First-principles data

Formula  Symmetry  Case  Theory  Remark  Result
Sc4Pd3Ga  R-3m, rhombohedral  neutral v_Pd, 6c site (0, 0, 0.25), under Pd-rich conditions  r2SCAN  -  unrelaxed formation energy 2.23 eV; change of net moment 0.0 μB
MgS  F-43m  self-trapped hole  r2SCAN  -  trapping energy 0.23 eV; level above valence band 1.07 eV; distortion energy 0.84 eV
pyrochlore Tm2Ti2O7  -  Al_Ti  r²SCAN with HSE06 band edges  further charges may be stable  unpaired electrons (charge +2) 1; unpaired electrons (charge -1) 0.00
Sr11In7  Fm-3m  (100) surface, ending in half a plane of Sr over 4 Sr and 4 In  r2SCAN  -  work function 2.72 eV
BiInSn2Se5  Cmc2_1, orthorhombic  -  r²SCAN+rVV10  -  exfoliation energy 44.2 meV/Å²; exfoliation energy 134 meV/atom; exfoliation energy without relaxing the layer 54.5 meV/Å²
Ga27As26N  P1  interstitial H  r²SCAN with HSE06 band edges  -  unpaired electrons (charge +1) 0.00; unpaired electrons (charge 0) 1
Cu2Al2Te3Se  C2, monoclinic  (001) face, outermost layer Cu, subsurface Te, from the bulk band edges  r²SCAN+rVV10  -  ionization energy 4.93 eV
AgGaSiSe4  I-4, tetragonal  v_Ga  r²SCAN+rVV10 with HSE06 band edges  further charges may be stable  zero phonon line (electron capture at charge -2) 1.07 eV; relaxation energy (electron capture at charge -2) 0.54 eV; mean phonon energy (electron capture at charge -2) 29 meV; classical barrier to nonradiative capture (electron capture at charge -2) 0.13 eV; emission peak if radiative (electron capture at charge -2) 0.53 eV; emission width at 300 K (electron capture at charge -2) 0.41 eV
Dy3AgGeS7  P63  Ge on Dy's site, in the growth that favours it most  r²SCAN with HSE06 band edges  further charges may be stable  formation energy with Fermi level at valence band top (charge 0) 1.49 eV; formation energy with Fermi level at valence band top (charge -1) 2.18 eV
beta-Si3N4  -  Hf_Si-Ge_Si associate  PBE0  -  transition level above valence band (0/-2) 4.77 eV
SrP2O6  P2_1/c, monoclinic  (001) face, outermost layer Sr, subsurface O, from the bulk band edges  r2SCAN  -  electron affinity -0.58 eV
crednerite (CuMnO2)  -  (31-1) face, outermost layer CuMnO2, subsurface CuMnO2, from the bulk band edges  HSE06  -  ionization energy 5.23 eV